Calculated properties

a-InGaZnO (In:Ga:Zn = 5:1:3), O atom (of a hydroxyl; neighbours Zn at 2.02 Å (which has 4 O), Zn at 2.03 Å (4 O), Zn at 2.08 Å (4 O); H at 0.997 Å; 1.0 Å from the defect) at interstitial H (charge +1; as a hydroxyl; nearest metals Zn at 2.3 Å, Zn at 2.4 Å, Zn at 2.6 Å, In at 2.8 Å and Zn at 3.0 Å), 1 eV broadening, energy scale calibrated to ZnO's measured peak by LAK with a full core hole on r2SCAN geometries (remark: such values missed their lab check; a learned potential made the glass) → rising-edge energy at 0.25 Mb in the O K-edge absorption spectrum 533.99 eV, center of mass of the O K-edge XAS spectrum between 528 and 548 eV 539.45 eV, O K-edge XAS peak position (1st of 2 peaks) 535.7 eV, energy of the 2nd of 2 maxima in the oxygen K-edge X-ray absorption spectrum 538.4 eV
amorphous oxide of In and Ga in the atomic ratio 1:5, Ga atom (neighbours O at 1.93, 1.97, 1.98 and 2.00 Å; H at 1.62 Å; nearest metal Ga at 2.99 Å; 1.62 Å from the defect) at an O vacancy with one H 3.2 Å away (charge -1; as H on metal; the missing O was bonded to 3 Ga; the metals nearest to the vacant site are Ga at 1.6 Å, In at 1.8 Å, Ga at 2.1 Å, Ga at 3.1 Å and Ga at 3.4 Å) by r2SCAN ΔSCF (remark: not checked against measurements; a learned potential made the glass; metals trap two of the electrons, and in HSE06 such forms are almost never as stable as charge +1; without the cell's charged background, about 0.2 eV higher per unit of positive charge) → Ga 2p chemical shift in binding energy, referenced to the average of all Ga sites in the defect-free film 0.11 eV
Re_i in amorphous Ta75Si25, relaxed from the largest voids, mean over sites by RPBE on r2SCAN geometries (remark: not checked against measurements; a learned potential made the glass) → solution energy relative to bulk Re 1.02 eV
cubic diamond (C), Mg_C–O_C, charge -1, spin 1/2, about Cs symmetry, nucleus: C with 4 C at 1.50 to 1.56 Å, 1.5 Å from the atom with the most spin by DD-PBE0 on HSE06 geometries → isotropic ¹³C hyperfine coupling constant -20.2 MHz, axial component b of the carbon-13 hyperfine tensor (A∥ = a + 2b) -0.81 MHz, Voronoi spin population of the atom -0.006 electrons
formation of Al(CH3CH(CH2)CH3)2* and (Cp)* from Al(CH3CH(CH2)CH3)2(Cp)* on RhAl(110) terminated by both Al and Rh atoms by RPBE//rev-vdW-DF2 (remark: an adsorbate's ring lies on the surface, and has nearly left its metal; no saddle was found on the path) → top of the proposed energy profile, referenced to the adsorbed reactant 0.00 eV
bare RuAl(110), ordered monolayer of the carboxylic acid C19H38O2 (R-COOH → RCOO* + ½ H2, R = octadecyl), 3.19 molecules per nm², 2 per cell by rev-vdW-DF2 (remark: this kind of calculation missed its lab check; r2SCAN+rVV10's magnetism here may be an artefact) → adlayer thickness from the outermost atom of the uncoated surface to that of the adsorbates, disregarding hydrogen 15.3 Å
CHCHCC adsorbed on Al/Cu-terminated η2-CuAl(001) (axes b < c < a) by r2SCAN+rVV10//rev-vdW-DF2 (remark: the same calculation in rev-vdW-DF2 missed its lab check) → E_f (vs. CH4(g), H2(g)) 6.85 eV
scission by HF(aq) with HCl(aq) of the Si–N bond in the Si(NH2)2(OH)-N(SiH3)2 cluster model of SiN_x, 3 further explicit waters, etchant at 1 mol/L, its parts already together, associative path by LC-ωPBE-D3(BJ)/SMD//B3LYP-D4 (remark: this method missed its lab check) → ΔG(separated reactants → reactant complex) at 25 °C -25.2 kJ mol⁻¹, free energy of TS1 (Si–F formation with H transfer) relative to the isolated reactants at 25 °C -6.7 kJ mol⁻¹, Gibbs free energy of the first intermediate (adduct) relative to the separated reactants at 25 °C -39.2 kJ mol⁻¹, ΔG(separated reactants → adduct Int2) at 25 °C -96.6 kJ mol⁻¹, ΔG(TS3, Si–O formation) vs. separated reactants at 25 °C -83.3 kJ mol⁻¹, Int3 adduct free energy vs. free reactants (25 °C) -103.8 kJ mol⁻¹
gaseous GaH2Br, name: bromodihydridogallium by G0W0@ωB97X-D3(BJ)//ωB97X-D3(BJ) (remark: not checked against measurements) → EB of occupied level 2 (numbered from the HOMO, degenerate levels grouped) 11.0 eV, EB of occupied level 3 (numbered from the HOMO, degenerate levels grouped) 11.8 eV, EB of occupied level 4 (numbered from the HOMO, degenerate levels grouped) 12.4 eV, EB of occupied level 5 (numbered from the HOMO, degenerate levels grouped) 15.9 eV, EB of occupied level 6 (numbered from the HOMO, degenerate levels grouped) 23.9 eV, EB of occupied level 7 (numbered from the HOMO, degenerate levels grouped) 27.2 eV
hydroxylated α-Al2O3(0001) slab bearing 15.3 bridging OH per square nanometer of surface, band of the O-H stretch of OH bonded to two Al (3 modes per cell) at the reacting site after the step O-H* + (O)2MoF4* → (O)3MoF3* + HF (earlier: MoF6 binds at O-H and loses F as HF, then the grafted group loses F as HF to another O-H), 1.4 nm² cell by PBEsol (remark: such values missed their lab check in r2SCAN+rVV10; the product may have lower forms) → mean harmonic wavenumber weighted by IR intensity 3696 1/cm
SnO2 in non-crystalline form, reaction Sn-O + H2O → Sn-OH + H-O of one molecule with one Sn-O bond, mean over 3 typical bonds by r2SCAN on r2SCAN+rVV10 geometries (remark: the same calculation in r2SCAN+rVV10 missed its lab check on reaction energies; a learned potential made the glass; the search is unsure in glasses with a metal; many such bonds gave no path; at some sites the attacked bond doesn't fully break; at some sites it includes a lasting rearrangement of the glass) → ΔEr with respect to the isolated gas molecule and the empty glass host (exothermic if < 0) 0.97 eV
a-InGaZnO (In:Ga:Zn = 2:1:3), O atom (neighbours In at 2.04 Å (which has 4 O), In at 2.13 Å (5 O), In at 2.18 Å (6 O)), defect-free, quenched sample 3, 1 eV broadening, energy scale calibrated to ZnO's measured peak by r2SCAN with half a core hole (remark: not checked against measurements; a learned potential made the glass) → absolute height of the 1st of 3 peaks in the oxygen K-edge absorption spectrum 0.71 Mb, σ_peak (O K-edge, 2nd of 3 peaks) 0.80 Mb, O K-edge XANES intensity at the top of peak 3 of 3 (as a cross section) 1.11 Mb
metathesis reaction Sn(CH3)2Cl2 + Al(CH3)3 → Sn(CH3)3Cl + Al(CH3)2Cl in the gas phase by ωB97X-D3(BJ) → activation entropy at 298 K and 1 bar relative to the separated reactants on the singlet surface -193.4 J/(mol K), zero-point energy correction to the activation enthalpy from separated reactants (singlet pathway) 7.4 kJ mol⁻¹
Al4Sb3As (space group P-43m), C on Al's site, an ordered alloy by r2SCAN+rVV10 with HSE06 band edges (remark: such peaks were too low in GaN; this method missed its lab check on levels) → PL peak position for radiative hole capture by the 0 charge state 0.64 eV
Tl-doped 4H-SiC (P6₃mc, 3.0×10²¹ cm⁻³, 6.25% of Si sites substituted), periodic array of neutral dopants, site beside 4 C (hexagonal), at the undoped r2SCAN lattice, site symmetry 3m, no spin-orbit coupling by TASK on r2SCAN geometries (remark: not checked against measurements; another form is close in energy, and other methods may prefer it; its carriers are neither clearly free nor bound; the valence band edge is ill-defined) → calculated mean energy of the minority-spin in-gap impurity band above the valence band maximum 0.56 eV, calculated bottom of the in-gap minority-spin impurity band, measured from the valence band maximum -0.12 eV, calculated in-gap impurity band (IB) upper edge for minority spin (VBM = 0) 0.97 eV, minority-spin in-gap impurity band filling 39 %, dopant (Tl) contribution to the spin-minority defect band in the gap 22 %, projection of the spin-down (minority) in-gap impurity band onto the atoms adjacent to Tl 54 %
CH3CCH2* → CH3CCH* + H* on the Si/Ti-terminated C54-TiSi2(131) surface (lattice parameters a < b < c) by optB88-vdW//rev-vdW-DF2 (remark: the same calculation in rev-vdW-DF2 missed its lab check) → activation energy from the adsorbed reactant 0.42 eV